Q: What does r2SCAN molecular dynamics give for one impact of a neutral 25 eV Cl atom on bare amorphous InGaZnO4 (normal incidence, impact line 0.86 Å from an O atom 2.0 Å below the top and 1.02 Å from a Zn atom 2.0 Å below the top, slab at 0 K) (remark: one trajectory, not a mean; a learned potential made the glass)?
A: The maximum In recoil energy in the slab is 1.31 eV, the maximum Ga recoil energy in the slab is 1.62 eV and the maximum Zn recoil energy in the slab is 9.62 eV.